When rhombohedral Bi1 O3 Sc1 (R-3) is calculated with DFT-r2SCAN, the frequency of the lowest Γ-point optical mode (negative values denote imaginary frequencies) is 98.58 cm-1, the mean κ_lat (T = 300 K) is 2.472 W/(m K), the phonon thermal conductivity κph in the plane normal to c at 300 K is 2.599 W/(m K), the c-axis lattice thermal conductivity at 300 K is 2.220 W/(m K) and the mean κ_lat of the monoisotopic crystal at T = 300 K is 2.473 W/(m K).
When trigonal Al1 Rh2 Si2 (P-3m1) is calculated with MACE-MPA-0 (machine-learned potential), the frequency of the lowest Γ-point optical mode (negative values denote imaginary frequencies) is 142.2 cm-1.
When cubic In1 O1 Sn3 (Pm-3m) (+2% biaxial strain in the (001) plane) is calculated with DFT (LDA), the frequency of the lowest Γ-point optical mode (negative values denote imaginary frequencies) is -188.8 cm-1.
When cubic Ge1 Ir1 Ta1 (F-43m) is calculated with SevenNet-l3i5 (machine-learned potential), the frequency of the lowest Γ-point optical mode (negative values denote imaginary frequencies) is 148.8 cm-1.
We ran DFT-r2SCAN on LuNi4Sn (Cmmm) and found that its frequency of the lowest Γ-point optical mode (negative values denote imaginary frequencies) is 71.92 cm-1.
When K2NaYI6 (R3) is calculated with PET-MAD-S 1.6 (machine-learned potential), the frequency of the lowest Γ-point optical mode (negative values denote imaginary frequencies) is 26.50 cm-1.
When rhombohedral Al2 As1 In3 N4 (R3m) (-1% biaxial strain in the (10-10) plane) is calculated with PET-OMat-S (machine-learned potential), the frequency of the lowest Γ-point optical mode (negative values denote imaginary frequencies) is 42.72 cm-1.
When tetragonal Co1 Nb2 (I4/mcm) (+1.5% biaxial strain in the (110) plane) is calculated with DFT-PBEsol, the frequency of the lowest Γ-point optical mode (negative values denote imaginary frequencies) is 134.9 cm-1.
When monoclinic Lu1 O4 W1 (P2/c) is calculated with DFT-PBEsol, the frequency of the lowest Γ-point optical mode (negative values denote imaginary frequencies) is 78.20 cm-1.
When tetragonal Ag1 Hg1 O4 Sb1 (I-4) is calculated with DFT-PBEsol, the frequency of the lowest Γ-point optical mode (negative values denote imaginary frequencies) is -40.42 cm-1.
We ran PET-OMAD-S (machine-learned potential) on rhombohedral Hf1 P2 Sc1 (R-3m) and found that its frequency of the lowest Γ-point optical mode (negative values denote imaginary frequencies) is 161.9 cm-1.
When Ba2HfS2Te2 (I4/mmm) is calculated with SevenNet-l3i5 (machine-learned potential), the frequency of the lowest Γ-point optical mode (negative values denote imaginary frequencies) is 44.33 cm-1.